Simulation summary

According to r²SCAN, tetragonal RhTa2Ti (space group P4mm) has an imaginary part of the dielectric constant due to interband transitions at 0.5 eV of 83, an imaginary part of the dielectric constant due to interband transitions at 0.75 eV of 64, an imaginary part of the dielectric constant due to interband transitions at 1 eV of 55, an imaginary part of the dielectric constant due to interband transitions at 1.25 eV of 42, an imaginary part of the dielectric constant due to interband transitions at 1.5 eV of 31 and an imaginary part of the dielectric constant due to interband transitions at 2 eV of 22.